| crystal | space group | case | theory | calculated electronic band gap [eV] | measured |
|---|---|---|---|---|---|
| HfZrTa₂Te₈ | P2/m, #10 | +2.4% [010] uniaxial strain | r2SCAN+D3(BJ) | 0.00 | - |
| HfTiO4 | I-4m2 | - | HSEsol | 3.83 | HfTiO4 (orthorhombic, Pbcn): optical gap = 3.42 eV (film, annealed, indirect allowed transition, XPS Hf:Ti 0.38:0.62, optical absorption) |
| KScSn2O6 | Amm2 | - | DFT (PBE) | 0.93 | - |
| TaZr₂C₂N | P3m1, #156 | - | DFT (PBEsol) | 0.00 | - |
| Al2AsSb | R3m | +0.8% biaxial strain in the (0001) plane | HSE06@PBE | 0.90 | - |
| Pb3P2As4Cl4 | P3m1 | at 6 GPa | rev-vdW-DF2 | 0.00 | - |
| Sc2AlGaO6 | Cm | - | DFT (PBEsol) | 2.72 | - |
| BiInSTe₂ | - | sheet | DFT (LDA) | 0.49 | - |